First-principles data

Compound, Symmetry, System, Method, Remark, Result
4H-silicon carbide, -, "boron–vacancy complex (BC–VSi), Si on h and C on k, m = 1 μB at charge +2, m = 0 μB at charge +1, q = +1 in a metastable configuration", r2SCAN meta-GGA, it has rearranged away from the named sites; a lower state was found; one charge is never the lowest (negative U); the same atoms are lower as another defect, mass-weighted structural difference ΔQ = (Σ mi ΔR_i²)^½ between charge states +2 and +1 0.80 amu^½ Å; maximum atomic displacement between charge states +2 and +1 0.07 Å
β-silicon nitride, -, "magnesium–titanium complex (MgSi–TiSi), total magnetization (μB): 0 for q = 0, 1 for q = -1, metastable minimum for q = -1", r2SCAN meta-GGA, the spin is unsure, mass-weighted structural difference ΔQ = (Σ mi ΔR_i²)^½ between charge states 0 and -1 3.40 amu^½ Å; maximum atomic displacement between charge states 0 and -1 0.60 Å
wurtzite AlN, P63mc, "Na on Al's site, net spin 3 μB at charge +1 and 2 μB at charge 0", DD-r²SCAN, the spin is unsure, mass-weighted structural difference ΔQ = (Σ mi ΔR_i²)^½ between charge states +1 and 0 1.32 amu^½ Å; maximum atomic displacement between charge states +1 and 0 0.12 Å
O vacancy near the interface in HfO2/SiO2/Si(110), -, "0.3 Å into amorphous SiO2 from interface 2 = first SiO2/HfO2 boundary, 1 Hf + 1 Si coordinated site", HSE06 hybrid DFT, one site in one model; one charge is only metastable; includes a wider rearrangement of the stack; not converged with the cell's size; this method missed its lab check; includes rebonding, "mass-weighted atomic displacement on charge capture or emission, ΔQ (+2/+1) 13.5 amu^½ Å"
bixbyite indium(III) oxide, -, "nitrogen atom occupying an oxygen lattice site (NO), total spin moment of 1 μB in the 0 charge state and 0 μB in the -1 charge state", r2SCAN meta-GGA, -, mass-weighted structural difference ΔQ = (Σ mi ΔR_i²)^½ between charge states 0 and -1 2.32 amu^½ Å; maximum atomic displacement between charge states 0 and -1 0.18 Å
interstitial O atom in the vicinity of the a-HfO2/a-InGa3Zn2O8 interface, -, "in a-InGa3Zn2O8 1.0 Å from interface 2, nearest neighbours 1 Hf + 1 In + 2 O when q = +2, 2 Hf + 1 In when q = -2", HSE06 hybrid DFT, one site in one model; the glass itself may hold the carrier; the defect moves or rebonds away from this site; not converged with the cell's size; this method missed its lab check; includes rebonding, "mass-weighted atomic displacement on charge capture or emission, ΔQ (0/-2) 16.2 amu^½ Å"
zinc-blende SiGe, F-43m, "carbon–hydrogen complex (C_Si–H_i), atomically ordered alloy, net magnetization 0 μB/cell (q = +1), 1 μB/cell (q = 0)", DD-r²SCAN, the same atoms are lower as another defect, mass-weighted structural difference ΔQ = (Σ mi ΔR_i²)^½ between charge states +1 and 0 1.59 amu^½ Å; maximum atomic displacement between charge states +1 and 0 0.13 Å
diamond cubic Si, Fd-3m, "Bi on Si's site next to interstitial Ni, net spin 0 μB at charge +1 and 1 μB at charge 0", HSE06 hybrid DFT, the pair isn't bound at some charges, mass-weighted structural difference ΔQ = (Σ mi ΔR_i²)^½ between charge states +1 and 0 0.51 amu^½ Å; maximum atomic displacement between charge states +1 and 0 0.05 Å
C-type scandia, -, "nitrogen atom occupying an oxygen lattice site (NO), total magnetization (μB): 1 for q = +4, 2 for q = +3, metastable minimum for q = +3", r2SCAN meta-GGA, it has rearranged away from the named sites; one charge is never the lowest (negative U); a lower electronic state was found, mass-weighted structural difference ΔQ = (Σ mi ΔR_i²)^½ between charge states +4 and +3 2.17 amu^½ Å; maximum atomic displacement between charge states +4 and +3 0.16 Å
H interstitial close to the Ge(001)/HfO2 interface, -, "depth 2.3 Å into Ge measured from interface 2, the lower Ge(001) face facing HfO2, 2 Ge bonding partners at charge +1, 1 Ge at charge -1", HSE06 hybrid DFT, one site in one model; one charge is only metastable; its depth differs with its charge; this method missed its lab check; includes rebonding, "mass-weighted atomic displacement on charge capture or emission, ΔQ (0/-1) 20.8 amu^½ Å"
HfZrO4, Pc, "vacancy of O next to interstitial H, on the O site with 2 Hf + 2 Zr neighbours at a mean 2.19 Å, net spin 1 μB at charge 0 and 0 μB at charge -1, in a metastable form at charge 0", r2SCAN meta-GGA, one charge is never the lowest (negative U), mass-weighted structural difference ΔQ = (Σ mi ΔR_i²)^½ between charge states 0 and -1 2.58 amu^½ Å; maximum atomic displacement between charge states 0 and -1 0.68 Å
baddeleyite-type hafnia, -, "yttrium–hydrogen complex (Y_Hf–H_i), total magnetization (μB): 1 for q = -1, 0 for q = -2, metastable minimum for q = -1", HISS, one charge is never the lowest (negative U); the pair isn't bound at some charges, mass-weighted structural difference ΔQ = (Σ mi ΔR_i²)^½ between charge states -1 and -2 4.00 amu^½ Å; maximum atomic displacement between charge states -1 and -2 0.55 Å
N on O's site near the interface of amorphous Al2O3 on amorphous InGa3Zn2O8, -, "1.1 Å into the amorphous InGa3Zn2O8 from interface 1, at a site bonded to 2 Ga + 1 In", HSE06 hybrid DFT, one site in one model; a metastable level; the glass itself may hold the carrier; includes a wider rearrangement of the stack; not converged with the cell's size; this method missed its lab check; includes rebonding, "mass-weighted atomic displacement on charge capture or emission, ΔQ (+1/0) 27.3 amu^½ Å"
vacant O site near the boundary between non-crystalline La2O3 and non-crystalline HfO2, -, "at a depth of 5.2 Å in amorphous HfO2 from interface 2, 3-fold coordinated by Hf", HSE06 hybrid DFT, one site in one model; includes a wider rearrangement of the stack; not converged with the cell's size; a lower structure may be missing; this method missed its lab check; includes rebonding, "mass-weighted atomic displacement on charge capture or emission, ΔQ (+2/0) 34.0 amu^½ Å"
gallium antimonide-I, -, "oxygen atom occupying an antimony lattice site (OSb), total magnetization (μB): 1 for q = 0, 0 for q = -1, metastable minimum for q = -1", DD-r²SCAN, one charge is never the lowest (negative U), mass-weighted structural difference ΔQ = (Σ mi ΔR_i²)^½ between charge states 0 and -1 4.64 amu^½ Å; maximum atomic displacement between charge states 0 and -1 0.46 Å
monoclinic zirconium dioxide, P21/c, "lead atom occupying a zirconium lattice site (PbZr), total spin moment of 0 μB in the 0 charge state and 1 μB in the -1 charge state", DD-r²SCAN, one charge is never the lowest (negative U), mass-weighted structural difference ΔQ = (Σ mi ΔR_i²)^½ between charge states 0 and -1 1.72 amu^½ Å; maximum atomic displacement between charge states 0 and -1 0.16 Å